Calculated properties

ordered In1.5Al0.5BN3 [Cm, monoclinic] by LDA (remark: doubtful: it includes the strain energy of another functional's geometry) -> formation energy -0.38 eV atom⁻¹
Si3C2Sn [P3m1] by LDA (remark: doubtful: it includes the strain energy of another functional's geometry) -> formation energy 0.10 eV atom⁻¹
InAl5N5Sb [P3m1, trigonal] by LDA (remark: doubtful: it includes the strain energy of another functional's geometry) -> formation energy -1.09 eV atom⁻¹
GeHfO4 [P6_3mc, hexagonal] by MACE-MPA-0 (machine-learned potential) -> formation energy -2.61 eV atom⁻¹